We ran r²SCAN with HSE06 band edges + a polaron self-interaction correction on the point defect Na_Hf in HfZrO4 (HZO) (Cmmm, No. 65) (remark: such peaks were too low in GaN) and found that its peak emission energy E_em for electron capture at charge -2 (if radiative) is 2.74 eV.